## Ru<sub>3</sub>PtPd<sub>2</sub>Si<sub>3</sub> (Pm), substitutional Pb on the Pt site, 1 out of 4
r2SCAN+SOC results
density of states N(E) averaged over approximately E<sub>F</sub> ± 0.4 eV: 0.647 states/eV per atom

## Hf<sub>2</sub>NbVN<sub>4</sub> (P3m1)
optB88-vdW results
density of states N(E) averaged over approximately E<sub>F</sub> ± 0.4 eV: 0.374 states/eV per atom